DFT results

Crystal & Symmetry & System & Method & Theoretical band gap [eV] \\
\hline
half-Heusler TiFeTe & - & - & DD-r2SCANH & 1.60 \\
RbBe$_{4}$As$_{3}$ & P4/mmm & - & r2SCAN0 & 1.98 \\
Hf$_{2}$Ta$_{3}$NbC$_{6}$ & P$\bar{3}$m1 & - & DFT-LDA & 0.00 \\
Sr$_{2}$SeH$_{2}$ & I4/mmm & - & DFT (PBEsol) & 2.11 \\
LaZnAl & Imm2 & +2% biaxial strain parallel to (001), zero out-of-plane strain & r2SCAN+SOC & 0.00 \\
Mo$_{2}$BSn & P6$_{3}$/mmc & - & SG4 & 0.00 \\
WMo$_{3}$Se$_{7}$Te & P3m1 & 4.5 GPa & HSE06+D3(BJ) & 0.67 \\
SrPtO3 & Imma & -1% biaxial strain in the (100) plane & hybrid DFT (HSE06) & 1.36 \\
SrPdH$_{2}$ & R$\bar{3}$m & same cell size and shape as BaPdH$_{2}$ & M06-2X & 3.64 \\
Mg$_{4}$MnSe$_{2}$Te$_{3}$ & Imm2 & same cell size and shape as Cd$_{4}$MnSe$_{2}$Te$_{3}$ & HISS & 2.70 \\
K$_{2}$NaLiZn$_{2}$Se$_{4}$ & C222 & same cell size and shape as K$_{2}$NaLiZn$_{2}$Te$_{4}$ & HISS & 2.36 \\
MgCd$_{7}$SSe$_{7}$ & P3m1 & -1.5% biaxial strain parallel to (0001) & hybrid DFT (HSE06) & 1.65 \\
HfMoS$_{3}$Te & P3m1 & 4 GPa & HSE06+D3(BJ) & 0.00 \\
Pt$_{2}$CuAl & I4/mmm & - & hybrid DFT (HSE06) & 0.00 \\
LuSc2AlO6 & R3 & - & DD-RSH-CAM & 8.07 \\
V$_{6}$Ge$_{2}$P & P$\bar{6}$2m & - & vdW-DF-cx & 0.00 \\